{"formula": "SrAl4", "sg": "I4/mmm", "case": "-3% uniaxial strain along [001]", "xc": "PBE", "theoretical E_gap [eV]": 0.00}
{"formula": "Ca3MgF8", "sg": "Cmmm", "xc": "AM05", "theoretical E_gap [eV]": 6.65}
{"formula": "BaPt5", "sg": "P6/mmm", "case": "-1% biaxial strain in the (0001) plane", "xc": "PBE", "theoretical E_gap [eV]": 0.00}
{"formula": "ZrGeSiO6", "sg": "P2", "xc": "HSE06@PBE", "theoretical E_gap [eV]": 6.25}
{"formula": "TiTaCo6", "sg": "P4/mmm", "case": "+4.5% biaxial strain in the (100) plane", "xc": "PBE", "theoretical E_gap [eV]": 0.00}
{"formula": "Zn2In2O5", "sg": "P63/mmc", "case": "+3% biaxial strain in the (0001) plane", "xc": "PBE0@PBE", "theoretical E_gap [eV]": 2.92, "measured": "Zn2In2O5 (phase not stated): band gap 2.8 eV (n-type conducting)"}
{"formula": "ordered Hf0.25Zr0.75S2", "sg": "P-4m2", "xc": "PBEsol", "theoretical E_gap [eV]": 0.75}
{"formula": "ordered Ge0.5Si0.5O2", "sg": "Cmmm", "xc": "PW91", "theoretical E_gap [eV]": 3.09}
{"formula": "ordered Hf0.4Zr0.6N", "sg": "R-3m", "case": "+3% biaxial strain in the (0001) plane, other dimensions held", "xc": "PBE", "theoretical E_gap [eV]": 0.00}
{"formula": "WSSe", "case": "sheet, -1.5% biaxial strain in its plane", "xc": "PBE", "theoretical E_gap [eV]": 1.74}
{"formula": "GeSc3SbS7", "sg": "P3m1", "xc": "HSE06", "theoretical E_gap [eV]": 1.75}
{"formula": "ferroelectric LiNbO3", "sg": "R3c", "case": "-2.4% biaxial strain in the (11-20) plane", "xc": "HSE06@PBE", "theoretical E_gap [eV]": 5.43, "measured": "unstrained LiNbO3 (R3c): band gap 4.0 eV (approximate value)"}
{"formula": "Al2Cu", "sg": "P-3m1", "case": "+4.5% biaxial strain in the (11-20) plane, other dimensions held", "xc": "revTPSS", "theoretical E_gap [eV]": 0.00, "measured": "unstrained Al2Cu (Al2Cu type, I4/mcm): band gap 0 eV (a metal, no gap)"}
{"formula": "Al3B3N5As", "sg": "Cm", "xc": "HSE06@PBE", "theoretical E_gap [eV]": 1.91}
{"formula": "Cd3MgS2Se2", "sg": "Cmm2", "xc": "HSE06@PBE", "theoretical E_gap [eV]": 2.13}
{"formula": "face-centered cubic Ni", "case": "-1.5% uniaxial strain along [110]", "xc": "RPBE", "theoretical E_gap [eV]": 0.00, "measured": "unstrained Ni (Fm-3m): band gap 0 eV (a metal, no gap)"}
{"formula": "Pb2TiHfO6", "sg": "Amm2", "case": "at 6 GPa", "xc": "HSE03", "theoretical E_gap [eV]": 3.14}
{"formula": "ScGe2SbSe5", "sg": "P3m1", "case": "-3% uniaxial strain along [1-100]", "xc": "HSE06", "theoretical E_gap [eV]": 0.64}
{"formula": "NbWS3Se", "sg": "C2/m", "case": "+1.5% biaxial strain in the (100) plane, other dimensions held", "xc": "GFN1-xTB (tight binding)", "theoretical E_gap [eV]": 0.00}
{"formula": "Ca3Hf3Cd2C2", "sg": "P-4m2", "xc": "SCAN", "theoretical E_gap [eV]": 0.00}
{"formula": "P4Te3", "sg": "R-3m", "xc": "rVV10", "theoretical E_gap [eV]": 0.00}
{"formula": "SrCaNCl", "sg": "R3m", "case": "+2.4% biaxial strain in the (0001) plane", "xc": "LDA", "theoretical E_gap [eV]": 2.04}
{"formula": "BaSrZr2O6", "sg": "P4/mmm", "xc": "PBEsol", "theoretical E_gap [eV]": 3.21}
{"formula": "H", "sg": "Cmmm", "xc": "rev-vdW-DF2", "theoretical E_gap [eV]": 8.16, "measured": "H2 (solid, P63/mmc): optical gap 11.1 eV (solid hydrogen, absorption edge, approximate)"}
{"formula": "rock-salt TaC", "case": "+2.25% biaxial strain in the (110) plane, other dimensions held", "xc": "PBEsol", "theoretical E_gap [eV]": 0.00}
{"formula": "PbCdSSe", "sg": "P3m1", "case": "+1% uniaxial strain along [11-20]", "xc": "HSE06@PBE", "theoretical E_gap [eV]": 1.05}
{"formula": "Rb2Se3", "sg": "Cc", "case": "on the lattice of K2Se3", "xc": "HSE06@PBE", "theoretical E_gap [eV]": 1.28}
{"formula": "Ca2ZrTiO6", "sg": "P4/mmm", "xc": "PBE0", "theoretical E_gap [eV]": 4.76}
{"formula": "Li2La2Ti3O10", "sg": "I4/mmm", "case": "-0.75% biaxial strain in the (110) plane", "xc": "PBEsol", "theoretical E_gap [eV]": 2.06, "measured": "unstrained Li2La2Ti3O10 (I4/mmm): band gap 3.64 eV (powder)"}
{"formula": "PbCdS2", "sg": "I4/mcm", "case": "at 6 GPa", "xc": "PBE", "theoretical E_gap [eV]": 0.00}
{"formula": "WMo3S6Se2", "sg": "Pm", "case": "-0.5% uniaxial strain along [010]", "xc": "WC", "theoretical E_gap [eV]": 0.82}
{"formula": "Mn3S2Te", "sg": "P3m1", "case": "on the lattice of Cd3S2Te", "xc": "HSE06", "theoretical E_gap [eV]": 0.70}